First-principles data

InGaZnO₄ in the amorphous state, O atom (neighbours In at 2.09 Å (which has 5 O), In at 2.11 Å (6 O), In at 2.12 Å (6 O); 2.71 Å from the defect) at interstitial H (charge -1; as H on metal; nearest metals Zn at 1.7 Å, In at 1.9 Å, Zn at 2.4 Å, In at 3.1 Å and Ga at 3.5 Å) / r2SCAN (remark: not checked against measurements; a learned potential made the glass; usually not the lowest form at this charge; without the cell's charged background, about 0.2 eV higher per unit of positive charge; with the core hole its sign may differ) / initial-state O 1s core-level shift (CLS) from the mean O binding energy in the defect-free film -0.70 eV / O 1s binding energy shift in the initial-state approximation, relative to the same atom without the defect -0.42 eV